DFT results

When an m-ZrO2 (-111) slab in vacuum (P21/c, 5 cation layers) (per face and per 44 Å² cell: 1 O exchanged, each for 2 Cl) is calculated with r2SCAN on r2SCAN+rVV10 geometries (remark: not checked against measurements), the surface energy (mean of both faces, relative to the crystal and free HCl and H2O at 0 K) is 0.43 J/m², the energy relative to the bulk monoclinic (P21/c) phase and free HCl and H2O at 0 K is 118.2 meV per cation, the energy change from the bare film (per O replaced by 2 Cl, taking up HCl and giving off H2O, negative if favorable) is -1.976 eV and the magnitude of the difference between its faces' vacuum levels is 0.00 eV. When substitutional iridium on an ruthenium site in a-Ru37Ta37N26 (site average) is calculated with PBEsol on r2SCAN geometries (remark: not checked against measurements; a learned potential made the glass; only 1 site gave a value; sites were chosen for an easy hop of the host's atom), the binding energy to a neighbouring Ru vacancy (positive if they attract) is 0.06 eV and the activation energy of the vacancy hop relative to Ru's own (barrier difference less binding) is 0.09 eV. When a pair of neutral Kr and Hf atoms in vacuum (lowest electronic state found, head-on collision, vs. center-of-mass energy) is calculated with scalar-relativistic ωB97M-V (remark: not checked against measurements), the distance of closest approach (at 300 eV) is 0.926 Å, the distance of closest approach (at 1000 eV) is 0.681 Å and the distance of closest approach (at 3000 eV) is 0.503 Å. We ran a collision-limit estimate on ωB97M-V//PBE0-D3(BJ) on the gas-phase reaction TiCp2Me2 → TiCp2Me + Me (remark: not checked against measurements) and found that its log10 of an upper bound on the high-pressure rate constant in s⁻¹ (200 °C) is 1.1, its log10 of an upper bound on the high-pressure rate constant in s⁻¹ (300 °C) is 4.2 and its log10 of an upper bound on the high-pressure rate constant in s⁻¹ (400 °C) is 6.3. When the gas-phase fragmentation of GeCl3(OCH2CF3)⁺ to Cl⁺ and neutral GeCl2(OCH2CF3) is calculated with ωB97M-V//ωB97X-D3(BJ) (remark: not checked against measurements), the dissociation energy at 0 K is 6.11 eV. We ran r2SCAN+rVV10 on BuOH adsorbed on Mo(110), with half a layer of O in threefold hollows (2×1) (coverage 0.89 per nm², intact) (remark: not checked against measurements) and found that its adsorption energy (negative if bound) is -1.26 eV. We ran TASK on r2SCAN+rVV10 geometries on a shorted capacitor of polar (Pca21) Hf0.5Zr0.5O2 (001) between O-ended IrO2(100) electrodes (8 cation planes thick, ordered alloy, rutile IrO2 strained to fit the film, abrupt single-domain model, polarization counted from cubic fluorite) (remark: not checked against measurements; the film became distorted at an interface) and found that its out-of-plane electric field in the film (negative if it opposes the polarization) is -10.7 MV/cm. We ran TASK on a-SiO2/a-InGaZnO4 interface with a nearby oxygen vacancy (3.1 Å from interface 2 in a-InGaZnO4, coordinated by 1 Ga, 1 In and 1 Zn) (remark: one site in one model; a metastable level in HSE06; the glass itself may hold the carrier; the same calculation in HSE06 missed its lab check) and found that its transition level above valence band of amorphous InGaZnO4 (+1/0) is 1.55 eV. We ran r2SCAN+rVV10 on the band of the rock of CH3 bonded to Si (mixed with the motion of the slab's own bonds; the higher in wavenumber of 2 such; 11 modes per cell) on amorphous SiO2 with 4.1 Si-CH3 per nm² (1.5 nm² cell) (remark: such values missed their lab check in r2SCAN+rVV10; one small patch, and a learned potential made the glass; less sure, as it couples to atoms that were held) and found that its harmonic wavenumber of the band's lowest mode is 794 cm-1, its harmonic wavenumber of the band's highest mode is 867 cm-1, its harmonic wavenumber (as seen by a field normal to the surface) is 839 cm-1 and its harmonic wavenumber (as seen by a field parallel to the surface) is 813 cm-1. We ran harmonic transition-state theory on rev-vdW-DF2 on the reaction cyclo[C(CH2CH3)(Si)CHCHCHCH]* → (EtCp)* + Si* on Si-terminated CoSi2(111) (remark: this method missed its lab check on barriers) and found that its log10 of the forward rate constant in s⁻¹ (200 °C) is 5.1, its log10 of the forward rate constant in s⁻¹ (300 °C) is 6.5, its log10 of the forward rate constant in s⁻¹ (400 °C) is 7.4 and its log10 of the backward rate constant in s⁻¹ (300 °C, per site at unit coverages) is 6.8. We ran HSE06 + Boltzmann transport with a constant mean free path on Ti2Pd3 in Cmcm (r2SCAN structure, axes c < b < a) (remark: not checked against measurements) and found that its transverse orbital magnetoresistance Δρ/ρ (averaged over three axes, with field times mean free path at 100 T nm) is 3.3 %, its transverse orbital magnetoresistance Δρ/ρ (averaged over three axes, with field times mean free path at 1000 T nm) is 73 %, its longitudinal orbital magnetoresistance Δρ/ρ (averaged over three axes, with field times mean free path at 100 T nm) is 2.0 % and its longitudinal orbital magnetoresistance Δρ/ρ (averaged over three axes, with field times mean free path at 1000 T nm) is 32 %. When the reaction 1/2 Cl2(g) → Cl(surface) on initially bare Cu(100), after adsorbing 3.9 Cl per nm² (1.01 nm² cell) is calculated with RPBE//r2SCAN+rVV10 (remark: r2SCAN+rVV10 missed its lab check), the mean reaction energy (from zero up to this coverage) is -1.66 eV and the mean reaction energy (from 1.0 per nm² up to this coverage) is -1.67 eV. When the gas-phase reaction Pt(CH2CHCH2)2 → PtH(CH2CHCH2) + CH2CCH2 is calculated with r2SCAN+rVV10//PBE0-D3(BJ) (remark: the same calculation in ωB97M-V missed its lab check on main-group barriers; the saddle lies below the separated products; a bond opens before this saddle, over an unknown barrier), the activation enthalpy at 298 K (one step) is 128.0 kJ/mol. When Ba substituting for Al in B3 aluminum arsenide is calculated with r2SCAN with HSE06 band edges (remark: this method missed its lab check), the transition level above valence band (0/-1) is 1.24 eV and the transition level below conduction band (0/-1) is 0.84 eV. When an O atom (bonded to 2 In and 1 Ga; 2.82 Å from the defect) at an O vacancy (charge +2; the missing O was bonded to 1 In, 1 Ga and 1 Zn; nearest metals In at 1.7 Å, Zn at 2.1 Å, Zn at 3.0 Å, Ga at 3.1 Å and Ga at 3.4 Å) in glassy InGaZnO4 is calculated with HSE06 on r2SCAN geometries (remark: such values missed their lab check; a learned potential made the glass; includes a lasting rearrangement of the glass), the quadrupole coupling C_Q of ¹⁷O is 2.70 MHz. When substitutional V solute on the Ti site at the (0001) deformation fault (I2) in titanium in P6_3/mmc is calculated with RPBE on r2SCAN geometries (remark: not checked against measurements; this method finds another magnetic state), the segregation energy (on the site nearest the fault plane, negative if bound) is -0.086 eV. When Heusler YPd2Pb in Fm-3m (r2SCAN structure) is calculated with PBEsol + Boltzmann transport with a constant mean free path (remark: not checked against measurements; the lattice has imaginary phonons at 295 K in one or more functionals), the transverse orbital magnetoresistance Δρ/ρ (averaged over three axes, with field times mean free path at 100 T nm) is 2.1 %, the transverse orbital magnetoresistance Δρ/ρ (averaged over three axes, with field times mean free path at 1000 T nm) is 49 %, the longitudinal orbital magnetoresistance Δρ/ρ (averaged over three axes, with field times mean free path at 100 T nm) is 1.7 % and the longitudinal orbital magnetoresistance Δρ/ρ (averaged over three axes, with field times mean free path at 1000 T nm) is 33 %. When a Si dangling bond (three O back bonds) near the interface of SiO2 with the polar faces of 4H-SiC (4.6 Å into the amorphous SiO2 from interface 1, the Si face, (0001), of 4H-SiC against SiO2, total charge 0, reaction: Si• + HF → Si-F + H) is calculated with DFT (r2SCAN) (remark: one path at one site in one model; the released atom ends up bonded, not free; an end point may not be fully relaxed; more than one step, with one saddle converged; the reactants have a lower arrangement; not checked against measurements), the forward barrier is 0.82 eV. When the reaction C6H6N* + H2O → aniline + OH* at a full inhibitor layer of aniline (bound by aniline + OH* → C6H6N* + H2O; 2.7 per nm²) on amorphous MoO3 with 4.1 OH/nm² (model of the native oxide on Mo) (surface cell area 1.46 nm², p = 10 Pa) is calculated with transition-state theory on optB88-vdW//r2SCAN+rVV10 (remark: r2SCAN+rVV10 missed its lab check on layers' densities and losses; from a constrained structure, not a true saddle; one patch of a glass that a learned potential made; with estimated vibrations), the log10 of the net rate per site in s⁻¹, ignoring competing reactions (150 °C) is 0.4, the log10 of the net rate per site in s⁻¹, ignoring competing reactions (250 °C) is 0.9, the log10 of the net rate per site in s⁻¹, ignoring competing reactions (350 °C) is 1.3 and the log10 of the net rate per site in s⁻¹, ignoring competing reactions (450 °C) is 1.6. When the gas-phase reaction MoO2Br2 + Si(OOH)(OSiH3)3 → MoO2(OOSi(OSiH3)3)Br + HBr (second reactant: a molecular model of a hydroperoxide; surface modeled: silica) is calculated with transition-state theory with Eckart tunneling on r2SCAN-D4//ωB97X-D3(BJ) (remark: not checked against measurements; another of the model's groups binds in the highest saddle, which may lie too low), the log10 of the rate constant in cm³ molecule⁻¹ s⁻¹ (100 °C, high-pressure limit) is -19.3, the log10 of the rate constant in cm³ molecule⁻¹ s⁻¹ (200 °C, high-pressure limit) is -18.8, the log10 of the rate constant in cm³ molecule⁻¹ s⁻¹ (300 °C, high-pressure limit) is -18.4 and the log10 of the rate constant in cm³ molecule⁻¹ s⁻¹ (400 °C, high-pressure limit) is -18.2. We ran HSE06 (partly with r2SCAN force constants) + T-matrix and Boltzmann transport on Ga on C's site in 4H-SiC in P63mc (4H polytype, hexagonal (h) C site, charge +1, 2 unpaired electrons, no free-carrier scattering, 1e20 defects/cm³, averaged over directions) (remark: the same calculation in r2SCAN missed its lab check on dopants that give free carriers; the defect's scattering is probably a little low; leaves out scattering by the defect's spin or reorientation; from a small supercell, whose images affect the defect strongly) and found that its lattice thermal conductivity at 200 K is 225 W/(m K), its lattice thermal conductivity at 400 K is 112 W/(m K) and its lattice thermal conductivity at 600 K is 79.5 W/(m K). We ran r2SCAN-D4//ωB97X-D3(BJ) on gaseous GeCl4 (name: germanium tetrachloride) (remark: not checked against measurements) and found that its adiabatic ionization energy is 11.08 eV, its vertical electron affinity is 0.81 eV, its adiabatic electron affinity is 2.07 eV and its anion vertical detachment energy is 3.56 eV. We ran HISS on a-InGaZnO (In:Ga:Zn = 5:1:6) with one O atom replaced by F (O site, first coordination shell in the undefected structure: 2 Zn (1.90, 1.93 Å) + 1 In (2.09 Å)) (remark: a learned potential made the glass; not checked against measurements; one site in one model; includes a lasting rearrangement of the glass) and found that its reaction energy of filling the O vacancy (negative if favourable) (from ½F2, charge 0 when empty and +1 when filled, Fermi level at the conduction band minimum) is -4.72 eV and its reaction energy of filling the O vacancy (negative if favourable) (from ½F2, charge +2 when empty and +1 when filled, Fermi level at the conduction band minimum) is -5.00 eV. When a-In–Ga–Zn–O with cation ratio In:Ga:Zn = 4:2:3 (melt-quench model no. 1, without defects) is calculated with HSE06 ΔSCF on r2SCAN geometries (remark: such values missed their lab check; a learned potential made the glass), the change in the mean binding-energy difference O 1s less In 3d (relative to crystalline In2O3) is -0.04 eV, the change in the mean binding-energy difference O 1s less Ga 2p (relative to crystalline β-Ga2O3) is -0.38 eV and the change in the mean binding-energy difference O 1s less Zn 2p (relative to crystalline ZnO) is -0.25 eV.